Simulation summary

Compound & Symmetry & Case & Theory & Remark & Result \\
\hline
intermetallic MnRh4NiGa2 & P4/mmm, no. 123 & - & DFT-PBEsol & - & average DOS within approximately ±0.4 eV of the Fermi level 0.814 states/eV per atom; near-E_F spin polarization -0.74 %; max. atomic spin moment m_s 3.485 Bohr magnetons \\
intermetallic ScZrPd6 & P4/mmm, no. 123 & neutral Zr vacancy (VZr), cell size N_atoms = 32 & DFT (r2SCAN) & doubtful & average DOS within approximately ±0.4 eV of the Fermi level 0.668 states/eV per atom \\
LaPrMo4Si4C2 & I4/mmm & - & DFT-PBEsol & - & average DOS within approximately ±0.4 eV of the Fermi level 0.525 states/eV per atom; enthalpy of mixing ΔH_mix from the P4/mmm end members LaMo2Si2C and PrMo2Si2C 0.036 meV/atom \\
Ta4AlC3 & P63/mmc & La substituting for Ta (6-fold site), 12.5% La & DFT (r2SCAN) & - & average DOS within approximately ±0.4 eV of the Fermi level 0.259 states/eV per atom \\